Simulation summary

formula  case  functional  remark  result
Si(111), with one H on each top Si atom, then modified (added HCl: 5.2 per nm²)  recoil ejection of SiCl3 from the surface, kick along the outward normal to the group SiCl3 as a whole, which has 1 Si-Si bond to the surface and whose Si lies 1.72 Å below the highest atom, 1.15 nm² cell at 0 K  RPBE on r2SCAN geometries  the same calculation in r2SCAN missed its lab check on differences between elements' cohesive energies  unrelaxed binding energy of SiCl$_{3}$ (cost of removal as a neutral unit, all atoms fixed) 2.62 eV
initially bare TiN(100), then modified (N replaced by O: 8.4 per nm²)  recoil ejection of Ti from the surface, kick along the outward normal to the Ti atom, which has 2 Ti-N and 3 Ti-O bonds to the surface and lies 0.36 Å below the highest atom, 0.71 nm² cell at 0 K  r2SCAN meta-GGA  not checked against measurements; the free atom's calculated spin isn't the real one's  single-point removal energy of neutral Ti with no geometry optimization 6.93 eV
bare Al(100) slab  recoil ejection of Al from the surface, kick 25° from the outward normal at a random open azimuth to the Al atom, which has 8 Al-Al bonds to the surface and is outermost, 1.27 nm² cell at 0 K  r2SCAN meta-GGA  this method missed its lab check on differences between elements' cohesive energies  single-point removal energy of neutral Al with no geometry optimization 4.20 eV
Si0.5Ge0.5(100)-(2×1), with one H on each dimer atom, then modified (added HF: 1.6 per nm²)  recoil ejection of GeH2 from the surface, kick along the outward normal to the group GeH2 as a whole, which has 1 Ge-Ge and 1 Ge-Si bonds to the surface and whose Ge lies 1.34 Å below the highest atom, 1.22 nm² cell at 0 K  HSE06 on r2SCAN geometries  not checked against measurements  unrelaxed binding energy of GeH$_{2}$ (cost of removal as a neutral unit, all atoms fixed) 4.31 eV
pristine Ru(0001) after an uptake of 1.3 H atoms nm⁻²  recoil ejection of H from the surface, hydrogen at the very top of the slab, attached through 3 H–Ru bonds, recoiling perpendicularly outward, 0 K, 0.76 nm² cell  r2SCAN meta-GGA  this method missed its lab check on differences between elements' cohesive energies  single-point removal energy of neutral H with no geometry optimization 2.99 eV
pristine Cu(111) after an uptake of 18.2 H atoms nm⁻²  recoil ejection of H from the surface, hydrogen at the very top of the slab, attached through 3 H–Cu bonds, recoiling perpendicularly outward, 0 K, 0.66 nm² cell  r2SCAN+rVV10 on r2SCAN geometries  the same calculation in r2SCAN missed its lab check on differences between elements' cohesive energies  single-point removal energy of neutral H with no geometry optimization 2.46 eV
β-Si3N4(0001) with 6.0 Cl and 6.0 NH per nm²  recoil ejection of NH from the surface, COM kick to NH along the outward normal, 2 N-Si bonds to slab, group's N at depth 1.88 Å from topmost atom, A$_{cell}$ = 1.50 nm², T = 0 K  r2SCAN+rVV10 on r2SCAN geometries  not checked against measurements  unrelaxed binding energy of NH (cost of removal as a neutral unit, all atoms fixed) 7.53 eV
α-cristobalite SiO2(101) with 4.9 Si-CH3 per nm²  recoil ejection of O from the surface, 1.63 nm² slab at 0 K, O launched along the outward normal from 2.45 Å below the top atom, 2 bonds to substrate Si  HSE06 on r2SCAN geometries  not checked against measurements  single-point removal energy of neutral O with no geometry optimization 9.29 eV
monolayer of MoS2  recoil ejection of S from the surface, kick along the outward normal to the S atom, which has 3 S-Mo bonds to the surface and is outermost, 1.40 nm² cell at 0 K  PBEsol on r2SCAN geometries  not checked against measurements  single-point removal energy of neutral S with no geometry optimization 6.65 eV
pristine W(110) after an uptake of 14.2 H atoms nm⁻²  recoil ejection of W from the surface, kick along the outward normal to the W atom, which has 10 W-W and 3 W-H bonds to the surface and lies 1.10 Å below the highest atom, 0.85 nm² cell at 0 K  r2SCAN meta-GGA  this method missed its lab check on differences between elements' cohesive energies; the free atom's calculated spin isn't the real one's  single-point removal energy of neutral W with no geometry optimization 10.00 eV
hydroxylated monoclinic ZrO2(-111), with 4.5 bridging OH per nm²  recoil ejection of OH from the surface, COM kick to OH along the outward normal, 2 O-Zr bonds to slab, group's O at depth 0.39 Å from topmost atom, A$_{cell}$ = 1.33 nm², T = 0 K  RPBE on r2SCAN geometries  not checked against measurements  unrelaxed binding energy of OH (cost of removal as a neutral unit, all atoms fixed) 5.10 eV
bare GaN(10-10)  recoil ejection of N from the surface, kick 25° from the outward normal at a random open azimuth to the N atom, which has 3 N-Ga bonds to the surface and is outermost, 0.99 nm² cell at 0 K  HSE06 on r2SCAN geometries  not checked against measurements  single-point removal energy of neutral N with no geometry optimization 6.98 eV
Ge(100)-(2×1), with one Cl on each dimer atom  recoil ejection of Cl from the surface, kick along the outward normal to the Cl atom, which has 1 Cl-Ge bond to the surface and is outermost, 1.28 nm² cell at 0 K  RPBE on r2SCAN geometries  the same calculation in r2SCAN missed its lab check on differences between elements' cohesive energies  single-point removal energy of neutral Cl with no geometry optimization 3.24 eV
pristine (110) facet of In$_{0.5}$Ga$_{0.5}$As  recoil ejection of As from the surface, kick along the outward normal to the As atom, which has 2 As-In and 1 As-Ga bonds to the surface and is outermost, 1.46 nm² cell at 0 K  RPBE on r2SCAN geometries  not checked against measurements  single-point removal energy of neutral As with no geometry optimization 4.52 eV
amorphous HfO2 with 6.7 OH per nm², then modified (OH replaced by F: 0.8 per nm²)  recoil ejection of HfF from the surface, kick along the outward normal to the group HfF as a whole, which has 6 Hf-O bonds to the surface and whose Hf lies 1.67 Å below the highest atom, 1.19 nm² cell at 0 K  PBEsol on r2SCAN geometries  not checked against measurements; a learned potential made the glass  unrelaxed binding energy of HfF (cost of removal as a neutral unit, all atoms fixed) 20.05 eV